First-principles data

According to LAK with a full core hole on r2SCAN geometries, an O atom (neighbours Ga at 1.88 Å (which has 4 O), Ga at 1.91 Å (4 O), Zn at 1.93 Å (3 O); 2.98 Å from the defect) at an O vacancy (charge +2; the missing O was bonded to 2 Ga and 1 Zn; nearest metals Zn at 2.6 Å, Zn at 3.0 Å, Ga at 3.1 Å, Ga at 3.2 Å and Ga at 3.6 Å) in amorphous gallium-zinc oxide (2:1 Ga:Zn) (broadening width 1 eV, energies corrected to reproduce the experimental peak in ZnO) (remark: not checked against measurements; a learned potential made the glass) has an O K-edge absorption cross section at the 1st of 3 peaks of 1.54 Mb, an O K-edge XAS intensity at the top of peak 2 of 3 (as a cross section) of 0.82 Mb and a σ_abs at the 3rd of 3 O K-edge peaks of 0.45 Mb.
At the PBEsol (partly with r2SCAN force constants) + T-matrix and Boltzmann transport level, substitutional Y on the Ga site (YGa) in zinc-blende GaSb (neutral, Y relaxed off-center, resembling a vacancy-interstitial pair) (remark: the same calculation in r2SCAN missed its lab check; from a small supercell, whose images affect the defect strongly; the host's gap nearly or wholly closes in this functional) shows a phonon thermal conductivity at 300 K and a defect density of 1 × 10¹⁷ cm⁻³ of 29.6 W/(m K), a κ_L at 300 K with 1 × 10¹⁸ defects/cm³ of 27.4 W/(m K), a lattice thermal conductivity (LTC) with 1 × 10^19 defects/cm^3 at T = 300 K of 19.3 W/(m K), a lattice thermal conductivity at 300 K for a defect concentration of 1 × 10²⁰ cm⁻³ of 9.31 W/(m K) and a phonon heat conductivity for 1 × 10²¹ defects per cubic centimeter at 300 K of 3.64 W/(m K).
At the harmonic transition-state theory on r2SCAN+rVV10//rev-vdW-DF2 level, the reaction HCl* → Cl* + H* on Al-terminated Al₃Ta(110) precovered with 8.6 Cl per nm² (lateral cell area: 1.4 nm²) (remark: the same calculation in rev-vdW-DF2 missed its lab check on clean surfaces' barriers; the surface itself rearranges; the layer has a lower arrangement that the search missed; may include a further rebuilding of the surface) shows a log10(k_f/s⁻¹) at 200 °C of 4.6, a log10(k_f/s⁻¹) at 300 °C of 5.9 and a log10(k_f/s⁻¹) at 400 °C of 6.7.
According to PBEsol, H_i at the Al₃Sc(111)/w-AlN(0001̄) (N-terminated) commensurate interface (Γ = 1/1.16 atoms/nm², 4:13 interface supercell, twisted by 13.9°, AlN lattice strained 3.2% and 3.2%) (remark: the same calculation in r2SCAN missed its lab check; an idealized interface, with no sites tried inside the AlN; on the faces it's nearly two separate defects; the conductor would break within itself first; the fracture surfaces are metastable; includes a transfer of charge that parted faces wouldn't have) has a solute-induced change in the work of separation per solute atom in the Rice-Wang model, solute on the AlN side after fracture (negative = embrittling) of -2.19 eV.
At the rev-vdW-DF2//r2SCAN+rVV10 level, the reaction Sn(HCOO)4* → Sn vacancy + Sn(HCOO)4(g) at a top Sn atom (originally bonded to 5 O and 1 F) on fluorinated (110)-oriented rutile SnO₂ with a surface fluorine concentration of 9.3 atoms nm⁻² (A = 1.29 nm² per surface cell) (remark: not checked against measurements; a state may be metastable; sensitive to the slab's thickness) shows an energy to desorb the etch product of 2.05 eV.
According to RPBE//rev-vdW-DF2, the reaction Rh(EtCp)(cod)* → Rh(cod)* + (EtCp)* on Rh(111) precovered with 5.7 NH per nm² (1.57 nm² cell, cod: 1,5-cyclooctadiene) (remark: the saddle is mainly another motion than the bond's breaking; the reactant is unbound in this method, so this means little) has an E_a from the adsorbed reactant of 2.10 eV.
At the rev-vdW-DF2 level, the reaction Ni(Me-amd)2(g) + 2/5 (CH3)3CNH2(g) → Ni(s) + 16/5 CH3NHCHCH2(g) + 3/5 N2(g) (Me-amd: N,N'-dimethylacetamidinate) (remark: this method missed its lab check, putting depositions too far uphill) shows an electronic contribution to the reaction energy of 1.07 eV, a free energy of reaction, ΔG_r, at 200 °C and a partial pressure of 1 bar for each gas of -0.81 eV, a free energy of reaction, ΔG_r, at 300 °C and a partial pressure of 1 bar for each gas of -1.18 eV and a free energy of reaction, ΔG_r, at 400 °C and a partial pressure of 1 bar for each gas of -1.55 eV.
At the LDA level, polar orthorhombic (Pca21) Hf0.5Zr0.5O2 ((101) film at 0% biaxial strain, one quasi-random Hf16Zr16O64 cell, uniform polarization reversal with the polar and spacer layers swapping roles) (remark: not checked against measurements) shows a c-axis spontaneous polarization, half the polarization change on switching of 56.6 μC/cm2.
At the harmonic transition-state theory on rev-vdW-DF2 level, the reaction Ni(CO)4* → Ni(CO)3* + CO* on Ni-terminated δ-Ni2Si(100) (axes b < a < c) precovered with 22.9 Ni per nm² (1.05 nm² cell) (remark: this method missed its lab check on clean surfaces' barriers; it may split as it lands; may be too fast, as any rise to the separated fragments isn't counted) shows a log10(k_f/s⁻¹) at 200 °C of 12.6, a log10(k_f/s⁻¹) at 300 °C of 12.6 and a log10(k_f/s⁻¹) at 400 °C of 12.6.
At the r2SCAN ΔSCF level, an O atom (neighbours Ga at 1.85 Å (which has 4 O), Ga at 1.87 Å (4 O), In at 2.28 Å (6 O); 2.34 Å from the defect) at an O vacancy holding one H (charge +1; as H on metal; the missing O was bonded to 1 In and 2 Ga; nearest metals Ga at 1.9 Å, In at 2.3 Å, Ga at 2.5 Å, Ga at 2.8 Å and Ga at 3.5 Å) in amorphous In-Ga oxide (In:Ga = 1:2) (remark: not checked against measurements; a learned potential made the glass; without the cell's charged background, about 0.2 eV higher per unit of positive charge) shows an O 1s core-level binding energy shift relative to the O average in the defect-free film of 0.05 eV.
According to r2SCAN, a Co interstitial defect (Coᵢ) in fluorite CaF₂ (remark: a lower state may be missing) has an on-site magnetic moment of Co in the +3 charge state, integrated over the PAW sphere of 3.13 Bohr magnetons, an on-site magnetic moment of Co in the +2 charge state, integrated over the PAW sphere of 2.72 Bohr magnetons, an on-site magnetic moment of Co in the +1 charge state, integrated over the PAW sphere of 1.93 Bohr magnetons, an on-site magnetic moment of Co in the 0 charge state, integrated over the PAW sphere of 2.29 Bohr magnetons, an on-site magnetic moment of Co in the -1 charge state, integrated over the PAW sphere of 1.72 Bohr magnetons and an on-site magnetic moment of Co in the -2 charge state, integrated over the PAW sphere of 0.97 Bohr magnetons.
At the r2SCAN level, wurtzite AlN co-doped with 12.5% Mg and 12.5% Hf on the cation sublattice, with the dopants forming complete columns along the c axis (mechanically free, Al₃₆Mg₆Hf₆N₄₈ cell, homogeneous polarity inversion along the layered hexagonal pathway) (remark: the same calculation in r2SCAN+rVV10 missed its lab check; real films switch at far lower fields) shows a forward-switching intrinsic E_c, from the steepest gradient of the energy–polarization path of 22.4 MV/cm and an E_c (intrinsic, max. path slope, backward) of 21.6 MV/cm.
At the HISS level, a-In-Al-Zn-O (In:Al:Zn = 3:1:2) containing an H_i defect (sample average, E_F set to the CBM, μ = ½E(H₂)) (remark: a learned potential made the glass; not checked against measurements) shows a formation energy of the most favorable site in the +1 charge state of -0.82 eV and a lowest formation energy over sites at charge -1, considering only hydride configurations at -1 of 0.32 eV.
At the HSE06 on r2SCAN geometries level, an O atom (bonded to 4 In; 2.36 Å from the defect) at interstitial H (charge +1; as a hydroxyl; nearest metals Ga at 2.3 Å, In at 2.7 Å, In at 2.7 Å, In at 2.9 Å and In at 2.9 Å) in amorphous In-Ga-Zn-O (In:Ga:Zn = 3:1:2) (remark: such values missed their lab check; a learned potential made the glass; includes a lasting rearrangement of the glass) shows a ¹⁷O quadrupolar coupling constant C_Q of -2.99 MHz.
At the r2SCAN level, an O atom (bonded to 2 In and 2 Zn; 3.34 Å from the defect) at an O vacancy (charge +2; the missing O was bonded to 1 In, 1 Ga and 2 Zn; nearest metals Zn at 1.9 Å, Zn at 2.2 Å, Ga at 2.4 Å, In at 2.6 Å and Zn at 3.1 Å) in amorphous In-Ga-Zn oxide (In:Ga:Zn = 5:1:6) (remark: such values missed their lab check; a learned potential made the glass; the sign means little, as η is near 1) shows a ¹⁷O quadrupolar coupling constant C_Q of -3.24 MHz and an asymmetry parameter η of the electric field gradient tensor of 0.98.
At the HISS level, Si on Hf's site near the interface of Hf0.5Zr0.5O2/SiO2 on Si(001) (0.8 Å into the amorphous SiO2 from interface 2, the first interface of SiO2 with Hf0.5Zr0.5O2, at a site bonded to 5 O) (remark: one site in one model; includes a wider rearrangement of the stack; not converged with the cell's size; the same calculation in HSE06 missed its lab check) shows an effective Hubbard correlation energy U of the defect at charge -1 of -1.62 eV.